Computed values

With r²SCAN, we obtain for an extra Cl atom in amorphous Ti42C17N41 (mean over cells) (remark: not checked against measurements; a site's energy may be too low, if the glass itself settled; a most stable site has a host atom moved to another place, and a lower one may have been missed; a learned potential made the glass) a zero-point vibrational energy correction to the dissolution energy at the most favourable site, with respect to Cl₂ gas of 0.03 eV.